Calculated properties

With DD-PBE0 on HSE06 geometries, we obtain for Sc_i in Si-I (charge 0, spin 3/2, about Td symmetry, nucleus: Si with 4 Si at 2.34 to 2.35 Å, 4.54 Å from the atom with the most spin, mean of 12 alike) (remark: the ground state is unsure; sensitive to the k-mesh) a N↑ − N↓ in the atom's Voronoi cell of 0.018 electrons. Calculations on Au_i in baddeleyite-type HfO2 (charge 0, spin 1/2, about C1 symmetry, nucleus: Au with 3 O at 2.17 to 2.35 Å and 4 Hf at 2.59 to 2.81 Å, part of the defect and with the most spin) with PBEsol on HSE06 geometries (remark: this charge is never the stable one) yield a N↑ − N↓ in the atom's Voronoi cell of 0.269 electrons. Calculations on interstitial Ag in α-quartz SiO2 in P3221 (charge +2, spin 1/2, about C2 symmetry, nucleus: Si with 4 O at 1.59 to 1.66 Å, 3.36 Å from the atom with the most spin, mean of 2 alike) with r2SCAN on HSE06 geometries yield a N↑ − N↓ in the atom's Voronoi cell of -0.001 electrons. Calculations on O on N's site next to a vacancy of N in β-Si3N4 in P63/m (charge -1, spin 1/2, on the N site with 3 Si at a mean 1.73 Å and the N site with 3 Si at a mean 1.74 Å, about Cs symmetry, nucleus: Si with 2 N at 1.90 to 1.91 Å and 2 Si at 2.33 Å, with the most spin) with HSE yield a N↑ − N↓ in the atom's Voronoi cell of 0.605 electrons, a PAW-sphere s spin population of the atom of 0.031 electrons, a PAW-sphere p spin population of the atom of 0.208 electrons and an atomic d spin population ρ_d (PAW sphere) of 0.006 electrons. Calculations on the (P_Si–V_Si) defect complex in 4H-SiC (4H polytype, charge 0, spin 3/2, on the hexagonal site of Si and the quasi-cubic site of Si, about Cs symmetry, nucleus: Si with 4 C at 1.83 to 1.91 Å, 1.83 Å from the atom with the most spin) with PBEsol on HSE06 geometries yield a N↑ − N↓ in the atom's Voronoi cell of 0.015 electrons.